[r2SCAN+U fit to orders, mean field] Mn2CrCl6 (Pnnm), transition: Néel: mean-field Néel temperature by the fit to orders = 97 K
[r2SCAN+rVV10] CaSnBr4 (Pmc21): volume = 28.6 Å³ per atom